Computed values

[r2SCAN+rVV10] AgMg2GaTe4 (210) (space group Pmn2_1): E_surf = 0.4 J m⁻²
[DFT-r2SCAN] LuRu2P2 (001) (space group I4/mmm): E_surf = 1.3 J m⁻²
[r2SCAN with the coupling to phonons] Sc3ZrN3 (space group C2/m), spin-orbit: if heavy: electronic heat capacity coefficient calculated with r2SCAN, after any correction for spin-orbit interaction = 9.35 mJ/(mol K²)
[an optimally tuned hybrid (PBE-based, with a spin-orbit correction)] Al2BiAs (space group I-42d): computed difference between the minimum direct gap and the fundamental gap with the optimally tuned hybrid functional = 0.00 eV
[r2SCAN+rVV10] Gd4O4Se3 (space group Amm2): site magnetic moment (max.) = 6.86 μ_B, μ_0M = 0.00 T, energy change from FM to the most stable non-FM ordering = -6 meV per magnetic atom
[DFT-r2SCAN] CdAl4P4Se (space group Cm), (20-1) surface (remark: may be polar): E_surf = 1.0 J m⁻²
[DFT-r2SCAN] Na4SiO4 (space group P-1): D_calc = 2.69 g/cm^3, energy above the lowest-energy combination of other phases = -71 meV/atom, cohesive energy (E_coh) = 4.54 eV atom⁻¹; vs measured: density = 2.65 g/cm³
[r2SCAN+DMFT at 600 K with a fixed double counting] Fe3InSn2 (space group P6/mmm): T_vis of a 10 nm metal film from DMFT = 25 %, paramagnetic gap from the DMFT optics calculation = 0.0 eV, DMFT optical spectral weight below 0.5 eV relative to band theory = 62 %, α(5000 nm) from DMFT = 23.5 per μm, reflectance at a wavelength of 5000 nm from dynamical mean-field theory = 79 %, share of incident solar energy absorbed by a flat surface in DMFT = 46.4 %
[DFT-r2SCAN] In3Se2 (space group R-3m): D_calc = 5.86 g/cm^3, energy above the lowest-energy combination of other phases = 145 meV/atom, cohesive energy (E_coh) = 2.85 eV atom⁻¹, electronic DOS g(E_F) = 0.31 per eV per atom
[DFT-HSE06] BaAu2SiSe4 (space group C222_1), carriers: electrons: min[E_CB2(k) − E_CB1(k)] for k near the CBM (HSE06, up to 5 eV) = 0.91 eV
[DFT-r2SCAN] orthorhombic HoPdAl: D_calc = 8.51 g/cm^3, energy above the lowest-energy combination of other phases = -50 meV/atom, electronic DOS g(E_F) = 0.41 per eV per atom
[PBEsol+DMFT at 600 K with no U on the anions] RbFeTi3O8 (space group Cm), double counting: following, bands: pbesol, kelvin: 600, wavelength: 633: paramagnetic gap from the DMFT optics calculation = 1.5 eV, reflectance at a wavelength of 633 nm from dynamical mean-field theory = 22 %, α(633 nm) from DMFT = 8.0 per μm, photon energy at α = 5 × 10⁴ cm⁻¹ for an insulator in DMFT = 1.8 eV, solar-weighted absorptance of the 200-nm-thick insulator film from dynamical mean-field theory = 44 %
[r2SCAN+rVV10] HgTeSe2 (space group C2/m): V/N = 27 Å^3/atom
[r2SCAN with independent particles and HSEsol's gap, at 1550 nm] MgZn4Te5 (space group I-4), gap: own, wavelength: 1550, thickness: 500: refractive index n at 1550 nm (below the direct band gap) = 2.678, refractive-index anisotropy Δn at 1550 nm (when below the direct energy gap) = 0.001
[DFT-r2SCAN] ZnSc2S4 thiospinel: ion-clamped dielectric constant (r²SCAN) = 6.79
[rev-vdW-DF2] Ho2Hg (space group Pnma): heat of formation = -0.4 eV atom⁻¹